Computed values

- Ni (Fm-3m), H trapped at a vacancy, ferromagnetic, vacancies in equilibrium, under 1 bar of H2, if no compound forms: PBEsol on rescaled RPBE geometries (remark: not checked against measurements) log10 of the equilibrium concentration of dissolved H in atoms per host atom at 100 °C -18.5, log10 of the equilibrium concentration of dissolved H in atoms per host atom at 400 °C -11.3, log10 of the equilibrium concentration of dissolved H in atoms per host atom at 800 °C -7.9
- Ru (P63/mmc), interstitial H, under 1 bar of H2, if no compound forms: RPBE on rescaled r2SCAN geometries log10 of the equilibrium concentration of dissolved H in atoms per host atom at 100 °C -8.8, log10 of the equilibrium concentration of dissolved H in atoms per host atom at 400 °C -6.4, log10 of the equilibrium concentration of dissolved H in atoms per host atom at 800 °C -5.3
- Rh (#225), hydrogen interstitial defect, 1 bar H2 atmosphere, in the absence of compound formation: PBEsol on rescaled r2SCAN geometries log10 of the equilibrium concentration of dissolved H in atoms per host atom at 100 °C -3.5, log10 of the equilibrium concentration of dissolved H in atoms per host atom at 400 °C -3.4, log10 of the equilibrium concentration of dissolved H in atoms per host atom at 800 °C -3.2
- Ta2AlC (#194), hydrogen interstitial defect, 1 bar H2 atmosphere, in the absence of compound formation: r²SCAN (remark: not checked against measurements) log10 of the equilibrium concentration of dissolved H in atoms per host atom at 100 °C -8.5, log10 of the equilibrium concentration of dissolved H in atoms per host atom at 400 °C -6.3, log10 of the equilibrium concentration of dissolved H in atoms per host atom at 800 °C -5.2
- VSi2 (#180), hydrogen interstitial defect, 1 bar H2 atmosphere, in the absence of compound formation: PBEsol on rescaled r2SCAN geometries (remark: not checked against measurements) log10 of the equilibrium concentration of dissolved H in atoms per host atom at 100 °C -13.8, log10 of the equilibrium concentration of dissolved H in atoms per host atom at 400 °C -9.3, log10 of the equilibrium concentration of dissolved H in atoms per host atom at 800 °C -7.2
- W (#229), hydrogen interstitial defect, 1 bar H2 atmosphere, in the absence of compound formation: PBEsol on rescaled r2SCAN geometries log10 of the equilibrium concentration of dissolved H in atoms per host atom at 100 °C -14.6, log10 of the equilibrium concentration of dissolved H in atoms per host atom at 400 °C -9.4, log10 of the equilibrium concentration of dissolved H in atoms per host atom at 800 °C -7.0